Simulation summary

| Formula | Space group | System | measured | Theory | Remark | Result |
|---|---|---|---|---|---|---|
| monoclinic VSnS4 | P2/m, No. 10 | ε_[001] = +1.6%, uniaxial | - | DFT (LDA) | - | density of states within about 0.2 eV of the Fermi level 0.534 states/eV per atom; spin polarisation near the Fermi level 23.02 %; largest spin moment on one atom 0.448 μB; energy relative to the unstrained cell 2.113 meV/atom; uniaxial stress, positive in tension 2.142 GPa |
| wurtzite MgTe | P63mc, No. 186 | relaxed from Cmc2_1 | band gap = 3.49 eV (β, wurtzite, direct) | HSE06@PBE | - | theoretical smallest direct gap 3.280 eV |
| HfTiV2N4 | P2/m | +2% biaxial strain in the (001) plane | - | GFN1-xTB (tight binding) | doubtful: it relaxed to a cell whose proportions differ from the given one's by over 8% | energy relative to the unstrained cell 6.886 meV/atom; mean in-plane stress, positive in tension 6.151 GPa |
| hexagonal Ni3Sb | P63/mmc, No. 194 | - | - | WC+SOC | - | density of states within about 0.2 eV of the Fermi level 0.779 states/eV per atom |